* K(ClO3)(O2) in Cm: DFT-r2SCAN atomic volume 17 Å^3/atom